compound & space group & method & result \\
\hline
TlCrGeTe3 & P21/m & r2SCAN+rVV10 & magnetic polarization J 0.20 T; spin polarisation P(E$_{F}$) 90 % \\
RuNa$_{2}$TeO$_{6}$ & R3, #146 & DFT (r2SCAN) & O 2p electron count per atom (filled states) 5.0; DOS-weighted average of E − E$_{VBM}$ over occupied O 2p states -4.18 eV \\